Computed values

Q: What does r2SCAN-D4/SMD//B3LYP-D4 give for the conversion of H2O + Si(OH)3(SiH(SiH3)2) to Si(OH)4 + SiH2(SiH3)2 in water (1 M undissociated species in pure water, implicit solvent only) (remark: checked against only a few measurements)?
A: The Gibbs energy of reaction at 25 °C is -115.2 kJ/mol.

Task: estimate the LAK on r2SCAN geometries result for an O atom (bonded to 2 In and 2 Ga; to 1 In and 2 Ga without the defect; 3.66 Å from the defect) at interstitial H (charge -1; as a hydroxyl; nearest metals Ga at 2.5 Å, Ga at 2.6 Å, Ga at 2.8 Å, Ga at 3.0 Å and Ga at 3.2 Å) in amorphous In-Ga oxide (In:Ga = 1:5) (remark: such values missed their lab check; a learned potential made the glass; metals trap two of the electrons, and in HSE06 such forms are almost never as stable as charge +1; includes a lasting rearrangement of the glass).
Answer: quadrupole coupling C_Q of ¹⁷O 2.53 MHz

Task: estimate the rev-vdW-DF2 result for CCHCHC_ad → 2 CHC_ad on Ir(100) (remark: not checked against measurements).
Answer: reaction energy (each species adsorbed separately) -0.29 eV

Q: What does DFT (r2SCAN) give for polar orthorhombic Hf0.5Zr0.5O2 (space group 29) with cation-site Y at 12.5% and compensating O vacancies on 3.12% of the O sublattice (in-plane lattice fixed to the polar phase's (111) plane at 0% biaxial strain, most stable orientation of this phase, one Hf14Zr14Y4O62 special quasirandom structure) (remark: not checked against measurements)?
A: The energy relative to the polar Pca21 film is 0.0 meV per formula unit.